Computed values

Calculations on Hf_Si in zinc-blende Ge0.5Si0.5 (F-43m) (ordered structure, neutral charge state) with r2SCAN + T-matrix and Boltzmann transport (remark: this method missed its lab check; the real, disordered material conducts heat much less well) yield a defect density threshold for 10% suppression of κph at room temperature of 4.3e+17 cm^-3 and a defect density threshold for 50% suppression of κph at room temperature of 1.4e+19 cm^-3.

Calculations on Sn_Zn in rhombohedral ZnInGaO4 (indium gallium zinc oxide) (R3m) (modeled as ordered, net charge +2 per defect, ignoring phonon scattering by free carriers, mean over all directions) with PBEsol (partly with r2SCAN force constants) + T-matrix and Boltzmann transport (remark: the same calculation in r2SCAN missed its lab check on dopants that give free carriers; the defect's scattering is probably a little low; the real, disordered material conducts heat much less well) yield a defect density threshold for 10% suppression of κph at room temperature of 7.5e+19 cm^-3.

Calculations on Mg_Si in 4H-silicon carbide (P63mc) (4H, Si(k) site, q = -2, free-carrier scattering neglected, directionally averaged) with r2SCAN + T-matrix and Boltzmann transport (remark: this method missed its lab check on dopants that give free carriers; the defect's scattering is probably a little low) yield a defect density threshold for 10% suppression of κph at room temperature of 1.6e+19 cm^-3 and a defect density threshold for 50% suppression of κph at room temperature of 3.8e+20 cm^-3.

With HSE06 (partly with r2SCAN force constants) + T-matrix and Boltzmann transport, we obtain for Au_Ga in beta-gallium oxide (C2/m) (octahedrally coordinated Ga site, q = +2, without phonon-carrier scattering, orientation-averaged) (remark: the same calculation in r2SCAN missed its lab check on dopants that give free carriers; the defect's scattering is probably a little low) a defect density threshold for 10% suppression of κph at room temperature of 6.6e+19 cm^-3 and a defect density threshold for 50% suppression of κph at room temperature of 9.9e+20 cm^-3.

Calculations on Si_Al in wurtzite aluminum nitride (+1 charge state, excluding phonon scattering by free carriers, isotropic average) with HSE06 (partly with r2SCAN force constants) + T-matrix and Boltzmann transport (remark: the same calculation in r2SCAN missed its lab check on dopants that give free carriers; the defect's scattering is probably a little low) yield a defect density threshold for 10% suppression of κph at room temperature of 9.1e+19 cm^-3.

With r2SCAN + T-matrix and Boltzmann transport, we obtain for O_C in diamond (carbon) (net charge: -1, unpaired electrons: 1, free-carrier scattering omitted) (remark: this method missed its lab check on dopants that give free carriers; leaves out scattering by the defect's spin or reorientation; rough, as its spin state depends on the k-points) a defect density threshold for 10% suppression of κph at room temperature of 1.8e+18 cm^-3 and a defect density threshold for 50% suppression of κph at room temperature of 2.6e+19 cm^-3.

With HSE06 (partly with r2SCAN force constants) + T-matrix and Boltzmann transport, we obtain for a vacancy on N's site in wurtzite GaN (P63mc) (charge +3, no free-carrier scattering, averaged over directions) (remark: the same calculation in r2SCAN missed its lab check on dopants that give free carriers; the defect's scattering is probably a little low; a lower structure may have been missed; this charge state may not be the stable one) a defect density threshold for 10% suppression of κph at room temperature of 4.2e+18 cm^-3 and a defect density threshold for 50% suppression of κph at room temperature of 5.9e+19 cm^-3.

Calculations on In on Zn's site in wurtzite ZnO (P63mc) (charge +1, no free-carrier scattering, averaged over directions) with HSE06 (partly with r2SCAN force constants) + T-matrix and Boltzmann transport (remark: the same calculation in r2SCAN missed its lab check on dopants that give free carriers; the defect's scattering is probably a little low) yield a defect density threshold for 10% suppression of κph at room temperature of 3.1e+19 cm^-3 and a defect density threshold for 50% suppression of κph at room temperature of 5.5e+20 cm^-3.

Calculations on Si_i in sapphire (alumina) (+4 charge state, excluding phonon scattering by free carriers, isotropic average) with HSE06 (partly with r2SCAN force constants) + T-matrix and Boltzmann transport (remark: the same calculation in r2SCAN missed its lab check on dopants that give free carriers; the defect's scattering is probably a little low) yield a defect density threshold for 10% suppression of κph at room temperature of 2.3e+19 cm^-3 and a defect density threshold for 50% suppression of κph at room temperature of 3.7e+20 cm^-3.

Calculations on As on Al's site in AlSb (F-43m) (neutral) with PBEsol (partly with r2SCAN force constants) + T-matrix and Boltzmann transport (remark: the same calculation in r2SCAN missed its lab check; from a small supercell, whose images affect the defect strongly) yield a defect density threshold for 10% suppression of κph at room temperature of 3.1e+18 cm^-3 and a defect density threshold for 50% suppression of κph at room temperature of 6e+19 cm^-3.

Calculations on Mg_i in bixbyite indium oxide (Ia-3) (q = +2, without phonon-carrier scattering) with HSE06 (partly with r2SCAN force constants) + T-matrix and Boltzmann transport (remark: the same calculation in r2SCAN missed its lab check on dopants that give free carriers; the defect's scattering is probably a little low) yield a defect density threshold for 10% suppression of κph at room temperature of 6.2e+19 cm^-3.

Calculations on O_Ge in diamond-cubic germanium (Fd-3m) (charge q = 0, with off-site relaxation of O) with HSE06 (partly with r2SCAN force constants) + T-matrix and Boltzmann transport (remark: the same calculation in r2SCAN missed its lab check; from a small supercell, whose images affect the defect strongly; rough, as an atom is too loosely held to be harmonic; rough, as it relaxed to another structure than r2SCAN's; that move may be an artifact of one k-point; rough, as its distortion may be an artifact of one k-point) yield a defect density threshold for 10% suppression of κph at room temperature of 8.3e+17 cm^-3 and a defect density threshold for 50% suppression of κph at room temperature of 2.8e+19 cm^-3.

Calculations on Fe_Si in β-silicon nitride (orientation-averaged, defect charge -2, spin moment 4 μB, neglecting scattering by free electrons and holes) with HSE06 (partly with r2SCAN force constants) + T-matrix and Boltzmann transport (remark: the same calculation in r2SCAN missed its lab check on dopants that give free carriers; the defect's scattering is probably a little low; leaves out scattering by the defect's spin or reorientation; may not be converged in the phonon mesh; this method makes the pure crystal's conductivity far too high; a defect's relative effect may be much too large) yield a defect density threshold for 10% suppression of κph at room temperature of 2.5e+18 cm^-3 and a defect density threshold for 50% suppression of κph at room temperature of 3.9e+19 cm^-3.

With r2SCAN + T-matrix and Boltzmann transport, we obtain for Cl_i in diamond cubic silicon (q = +1, without phonon-carrier scattering) (remark: this method missed its lab check on dopants that give free carriers; rough, as an atom is too loosely held to be harmonic) a defect density threshold for 10% suppression of κph at room temperature of 1e+19 cm^-3 and a defect density threshold for 50% suppression of κph at room temperature of 1.6e+20 cm^-3.

Calculations on N_O in bromellite (beryllium oxide) (-1 charge state, excluding phonon scattering by free carriers, isotropic average) with HSE06 (partly with r2SCAN force constants) + T-matrix and Boltzmann transport (remark: the same calculation in r2SCAN missed its lab check on dopants that give free carriers; the defect's scattering is probably a little low; the change in the bonds probably reaches beyond the atoms calculated) yield a defect density threshold for 10% suppression of κph at room temperature of 6e+19 cm^-3.

Calculations on Br substituting for As in zinc-blende GaAs (F4̄3m) (charge +2, no free-carrier scattering) with PBEsol (partly with r2SCAN force constants) + T-matrix and Boltzmann transport (remark: the same calculation in r2SCAN missed its lab check on dopants that give free carriers; the defect's scattering is probably a little low) yield a defect density threshold for 10% suppression of κph at room temperature of 1.2e+19 cm^-3 and a defect density threshold for 50% suppression of κph at room temperature of 1.8e+20 cm^-3.